Calculated properties

- one Rh atom filling a monovacancy 2.2 Å beneath the Nb(110) surface: rev-vdW-DF2 z(Rh) − z(top atoms of clean surface) -2.29 Å, displacement Δr of Rh from its nominal lattice site 0.05 Å, d_min(Rh–Nb) 2.75 Å, Bader net atomic charge Q(Rh) -1.26 e, maximum host-atom displacement 0.08 Å